Q: What does HSE12s give for the (100) facet of ZrYGe (space group #129) (film thickness 16.5 Å)?
A: The calculated electronic band gap is 0.0 eV.

Q: What does r2SCAN give for AgNi7B4 (space group #74) (intermediate pair configuration)?
A: The DOS within ~0.4 eV of EF is 0.564 states/eV per atom and the pairwise interaction energy ΔE_int (positive = repulsive) is -0.222 eV.

Q: What does r2SCAN+SOC give for the (100) surface of Ir2Si (space group Pnma) (7.9 Å film) (remark: doubtful: it includes the strain energy of another functional's geometry)?
A: The surface energy γ is 2.5 J/m^2.

Q: What does BEEF-vdW give for the (10-10) facet of FeB4 (space group #194) (film thickness 9.9 Å) (remark: doubtful)?
A: The E_vac − EF is 5.4 eV.

Q: What does PBEsol give for the (10-10) surface of YPdZn (space group P-62m) (18.7 Å film)?
A: The E_vac − EF is 3.3 eV.

Task: estimate the r2SCAN result for the (010) surface of NaO2Br (space group P21/c) (11.3 Å film).
Answer: surface energy γ 0.2 J/m^2

Q: What does r2SCAN give for Zr2Mg (space group #12)?
A: The enthalpy of formation is 0.0 eV/atom.

Q: What does PET-OMat-S (machine-learned potential) give for Pt substituting for Co in D019 WCo3 (space group P63/mmc) (1 in 18)?
A: The energy of substitution is -0.1 eV.

Task: estimate the PET-MAD-S 1.6 (machine-learned potential) result for a tin-on-germanium substitution in Si7C5Ge2 (space group #44) (substitution level 1/4).
Answer: energy of substitution 1.2 eV

Q: What does HSE06 give for a neutral palladium antisite on the bismuth site (site 3 of 3) in Bi4AgPd3Sr2 (space group #115) (30-atom cell, chemical potentials of the pure elements) (remark: doubtful: it includes the strain energy of another functional's geometry)?
A: The energy of formation is 1.4 eV.

Task: estimate the AM05 result for Cu4CaSrO4 (space group #119).
Answer: average electron effective mass 0.41 m₀

Q: What does SCAN give for Hf3B2 (space group #127)?
A: The calculated electronic band gap is 0.0 eV.

Task: estimate the PET-MAD-S 1.6 (machine-learned potential) result for AlInBSb3 (space group #44).
Answer: polycrystalline shear modulus in the Voigt-Reuss-Hill approximation 29.88 GPa, E_Hill 76.55 GPa, νH 0.281, Vickers hardness predicted by an empirical model 4.511 GPa, isotropic aggregate VP 4.295 km/s and transverse acoustic velocity vT in polycrystalline form 2.370 km/s

Task: estimate the MACE-MPA-0 (machine-learned potential) result for YLaPS (space group #160).
Answer: bulk modulus 80 GPa

Task: estimate the BEEF-vdW result for the (100) facet of Ru2YGe2 (space group #139) (film thickness 8.4 Å).
Answer: DOS within ~0.2 eV of EF 0.857 states/eV per atom

Q: What does optB88-vdW give for the (100) facet of GaBa4O (space group #31) (film thickness 10.6 Å) (remark: doubtful: it includes the strain energy of another functional's geometry)?
A: The surface energy γ is 0.5 J/m^2.

Q: What does LDA give for the (10-10) facet of Al3FeTi2 (space group #194) (film thickness 13.1 Å) (remark: doubtful: it includes the strain energy of another functional's geometry)?
A: The surface energy γ is 2.0 J/m^2.

Q: What does r2SCAN give for a neutral Cu vacancy in Ag5Cu (space group P4/mmm) (24-atom cell, Cu-rich)?
A: The energy of formation is 0.4 eV.

Task: estimate the r2SCAN result for a neutral N vacancy (next to 3 Mo and 3 V) in TiV2MoN4 (space group P3m1) (32-atom cell).
Answer: average outward relaxation of the first-neighbor shell around the defect 0.040 angstrom and greatest distance moved by any host atom 0.082 angstrom

Q: What does GW (G₀W₀@PBEsol) give for Ga2AgNaSe4 (space group #82)?
A: The calculated electronic band gap is 1.9 eV.

Task: estimate the rVV10 result for a sheet of LaPtI (space group P-3m1) (1 layer).
Answer: cleavage energy Ecl 0.3 J/m^2

Task: estimate the PBEsol result for the (10-11) facet of Eu2O2S (space group #164) (film thickness 11.9 Å).
Answer: surface energy γ 1.4 J/m^2

Task: estimate the HSE06 result for B1 SrS.
Answer: calculated electronic band gap 3.5 eV
Experiment gives it a band gap of 4.3 eV (face-centred cubic).

Q: What does SOGGA give for an isolated sheet of In2Bi2Sb2Te9 (space group #12) (1 monolayer)?
A: The ionization potential is 5.1 eV.